DFT results

Within DFT (r2SCAN), Ba3Rh7B6 in F222, orthorhombic is found to have a magnetic moment per atom of 0.00 Bohr magnetons per atom.